{"compound": "removal of one oxygen atom from an isolated IrOCl molecule to leave IrCl", "method": "r2SCAN-D4//ωB97X-D3(BJ)", "remark": "not checked against measurements", "bond dissociation energy D_0 [eV]": 5.54}
{"compound": "gas-phase Mo(CO)(NH3) fragmentation yielding Mo(NH3) and CO", "method": "CCSD(T)//ωB97X-D3(BJ)", "remark": "not checked against measurements; a ground state's spin is unsure", "bond dissociation energy D_0 [eV]": 1.26}
{"compound": "gas-phase dissociation n-C3F7I → CF2ICF2 + CF3", "system": "parent molecule: heptafluoro-1-iodopropane", "method": "ωB97M-V//ωB97X-D3(BJ)", "remark": "not checked against measurements", "bond dissociation energy D_0 [eV]": 3.91}
{"compound": "gas-phase MgH(OH) fragmentation yielding MgH and OH", "method": "PBE0-D3(BJ)//ωB97X-D3(BJ)", "remark": "not checked against measurements", "bond dissociation energy D_0 [eV]": 4.48}
{"compound": "gas-phase dissociation FeCp(OH) → Fe(OH) + Cp", "method": "ωB97M-V//ωB97X-D3(BJ)", "remark": "not checked against measurements; a ground state's spin is unsure", "bond dissociation energy D_0 [eV]": 3.73}
{"compound": "gas-phase dissociation GeMe3(SiH3) → GeMe2(SiH3) + CH3", "method": "r2SCAN-D4//ωB97X-D3(BJ)", "remark": "not checked against measurements", "bond dissociation energy D_0 [eV]": 3.02}
{"compound": "gas-phase dissociation Mg(tBu)Cl → MgCl + tBu", "method": "r2SCAN-D4//ωB97X-D3(BJ)", "remark": "not checked against measurements", "bond dissociation energy D_0 [eV]": 1.68}
{"compound": "the gas-phase dissociation OsOCl3 → OsCl3 + O", "method": "PBE0-D3(BJ)//ωB97X-D3(BJ)", "remark": "not checked against measurements", "bond dissociation energy D_0 [eV]": 5.05}
{"compound": "removal of one chlorine atom from an isolated HfCl2Br2 molecule to leave HfClBr2", "method": "B2GP-PLYP-D3(BJ)//ωB97X-D3(BJ)", "remark": "not checked against measurements", "bond dissociation energy D_0 [eV]": 5.26}
{"compound": "the gas-phase dissociation MoF5(NHMe) → MoF4(NHMe) + F", "method": "r2SCAN-D4//ωB97X-D3(BJ)", "remark": "not checked against measurements", "bond dissociation energy D_0 [eV]": 3.72}
{"compound": "the gas-phase dissociation tBuCHO → tBu + HCO", "system": "parent molecule: 2,2-dimethylpropanal", "method": "ωB97M-V//ωB97X-D3(BJ)", "remark": "not checked against measurements", "bond dissociation energy D_0 [eV]": 3.40}
{"compound": "the gas-phase dissociation YCl2(SH) → YCl2 + SH", "method": "ωB97M-V//ωB97X-D3(BJ)", "remark": "not checked against measurements", "bond dissociation energy D_0 [eV]": 4.06}
{"compound": "removal of one hydrogen atom from an isolated AlH2(CF3) molecule to leave AlH(CF3)", "method": "B2GP-PLYP-D3(BJ)//ωB97X-D3(BJ)", "remark": "not checked against measurements", "bond dissociation energy D_0 [eV]": 3.50}
{"compound": "the gas-phase dissociation TaF2(OH) → TaF2 + OH", "method": "ωB97M-V//ωB97X-D3(BJ)", "remark": "not checked against measurements; a ground state's spin is unsure", "bond dissociation energy D_0 [eV]": 5.69}
{"compound": "the gas-phase dissociation MoI3 → MoI2 + I", "method": "PBE0-D3(BJ)//ωB97X-D3(BJ)", "remark": "not checked against measurements", "bond dissociation energy D_0 [eV]": 2.61}
{"compound": "gas-phase dissociation nHexNH2 → CH3CH2CH2CH2CH2CH2 + NH2", "system": "parent molecule: hexylamine", "method": "B2GP-PLYP-D3(BJ)//ωB97X-D3(BJ)", "remark": "not checked against measurements", "bond dissociation energy D_0 [eV]": 3.52}